DFT results

According to r2SCAN on HSE06 geometries, an iridium dopant on a silicon site in α-quartz SiO2 (charge +2, spin 1/2, about C2 symmetry, nucleus: O with 2 Si at 1.59 to 1.64 Å, 3.36 Å from the atom with the most spin, mean of 2 alike) has a nuclear quadrupole coupling constant of ¹⁷O of -4.97 MHz and a spin density integrated over the atom's Voronoi cell of 0.008 electrons.